Compound & Symmetry & Functional & Result \\
\hline
Ba$_2$CuAu$_3$Sn$_4$ intermetallic & #115 & r2SCAN & minimum Au–Sn interatomic distance 2.74 angstrom; minimum Cu–Sn interatomic distance 2.74 angstrom; minimum Ba–Cu interatomic distance 3.62 angstrom \\
NiSi (nickel silicide) & #59 & r2SCAN & real permittivity ε′ at 633 nm 1.7; absorptive part ε$_2$ of the complex permittivity for 633 nm light 23 \\
Ba$_4$Ge$_3$S$_9$Cl$_2$ & #173 & r²SCAN+rVV10 & germanium electric field gradient (V$_{zz}$) -7.74 ×10²¹ V/m²; quadrupole asymmetry parameter for germanium 0.75; absolute value of the nuclear quadrupole coupling constant of germanium 36.7 MHz; position of the highest-frequency peak in the germanium NQR spectrum 5.83 MHz \\
IrPdP & P4/nmm & r2SCAN & bulk resistivity times mean free path along the axis where the product is largest 35.5 ×10⁻¹⁶ Ω m² \\
Li$_2$HgInF$_8$ (lithium mercury indium fluoride) & #119 & r2SCAN & average volume per atom 12.7 Å3/atom \\
Rb$_2$ZnSn intermetallic & #63 & HSE06 & calculated E$_g$ (direct) 0.98 eV; calculated band gap with SOC 0.84 eV; calculated min. direct gap (incl. SOC) 0.99 eV \\
Ba$_2$Pt$_4$CuGe$_3$ (barium platinum copper germanide) & #115 & r2SCAN & reflectance dip wavelength 580 nm; reflectivity at the dip 46 % \\
Ca$_2$PdSi (calcium palladium silicide) & #11 & r2SCAN & C11 88.9 GPa; C12 42.1 GPa; C13 31.9 GPa; C22 95.3 GPa; C23 24.6 GPa; C33 76.1 GPa \\